rev-vdW-DF2//r2SCAN+rVV10 gives a full inhibitor layer of pyridine (bound by pyridine → C5H4N* + ½ H2) on pristine W(110) (1.48 nm² slab cell, inhibitor loading 4.7 molecules/nm²) (remark: r2SCAN+rVV10 missed its lab check on layers' densities and losses) a mean ΔEr per molecule of -1.66 eV and a reaction energy for refilling the vacancy left by the most weakly bound molecule of -1.34 eV.
r2SCAN+rVV10 predicts that a full inhibitor layer of butanethiol (bound by BuSH + NH2* → C4H9S* + NH3) on aminated m-HfO2(001) slab carrying bridge-bonded NH2 (3.8 nm⁻²) and bridge-bonded OH (3.8 nm⁻²) (1.06 nm² slab cell, inhibitor loading 3.8 molecules/nm²) (remark: this method missed its lab check on layers' densities and losses; the slab has a lower form) has a mean ΔEr per molecule of -0.38 eV and a reaction energy for refilling the vacancy left by the most weakly bound molecule of -0.49 eV.
r2SCAN+rVV10 predicts that a full inhibitor layer of isopropanol (bound by iPrOH → C3H7O* + H*, opening a bond of the surface) on NH2/NH-terminated amorphous Si3N4 (4.3 NH2/nm², 4.3 NH/nm²) (1.16 nm² slab cell, inhibitor loading 1.7 molecules/nm²) (remark: this method missed its lab check on layers' densities and losses; one more molecule would fit; one patch of a glass that a learned potential made; sensitive to the site; the slab has a lower form; this layer may not form) has a mean ΔEr per molecule of -1.74 eV and a reaction energy for refilling the vacancy left by the most weakly bound molecule of -1.60 eV.
rev-vdW-DF2//r2SCAN+rVV10 gives a full inhibitor layer of ethanethiol (bound by EtSH + OH* → C2H5S* + H2O) on a-Al2O3 with an OH site density of 7.2 sites/nm² (1.11 nm² slab cell, inhibitor loading 4.5 molecules/nm²) (remark: r2SCAN+rVV10 missed its lab check on layers' densities and losses; one patch of a glass that a learned potential made; the full layer is unfavourable at 200 °C and 100 Pa; the slab has a lower form) a mean ΔEr per molecule of 0.16 eV and a reaction energy for refilling the vacancy left by the most weakly bound molecule of 0.10 eV.
optB88-vdW//r2SCAN+rVV10 predicts that a full inhibitor layer of 2,2,6,6-tetramethyl-3,5-heptanedione (enol) (bound by Hthd + OH* → C11H19O2* + H2O) on amorphous SiO2 with 4.1 OH per nm² (1.45 nm² cell, 1.4 molecules per nm²) (remark: r2SCAN+rVV10 missed its lab check on layers' densities and losses; one patch of a glass that a learned potential made; the full layer is unfavourable at 200 °C and 100 Pa; the slab has a lower form) has a mean ΔEr per molecule of -0.32 eV and a reaction energy for refilling the vacancy left by the most weakly bound molecule of -0.16 eV.
optB88-vdW//r2SCAN+rVV10 gives a full inhibitor layer of 3-hexyne (bound by hexyne → C6H9* + ½ H2) on pristine Mo(110) (1.54 nm² slab cell, inhibitor loading 3.3 molecules/nm²) (remark: r2SCAN+rVV10 missed its lab check on layers' densities and losses) a mean ΔEr per molecule of -2.96 eV and a reaction energy for refilling the vacancy left by the most weakly bound molecule of -2.31 eV.
r2SCAN+rVV10 predicts that a full inhibitor layer of benzenethiol (bound by PhSH → C6H5S* + ½ H2) on bare TiN(100) surface (1.78 nm² slab cell, inhibitor loading 2.8 molecules/nm²) (remark: this method missed its lab check on layers' densities and losses) has a mean ΔEr per molecule of -1.97 eV and a reaction energy for refilling the vacancy left by the most weakly bound molecule of -1.46 eV.
r2SCAN+rVV10 gives a full inhibitor layer of 3-hexyne (bound by hexyne → C6H9* + ½ H2) on pristine Cu(111) (1.48 nm² slab cell, inhibitor loading 2.7 molecules/nm²) (remark: this method missed its lab check on layers' densities and losses) a mean ΔEr per molecule of -0.81 eV and a reaction energy for refilling the vacancy left by the most weakly bound molecule of -0.57 eV.
optB88-vdW//r2SCAN+rVV10 predicts that a full inhibitor layer of butylamine (bound by BuNH2 → C4H10N* + ½ H2) on pristine Ru(0001) (1.57 nm² slab cell, inhibitor loading 2.5 molecules/nm²) (remark: r2SCAN+rVV10 missed its lab check on layers' densities and losses) has a mean ΔEr per molecule of -0.96 eV and a reaction energy for refilling the vacancy left by the most weakly bound molecule of -0.79 eV.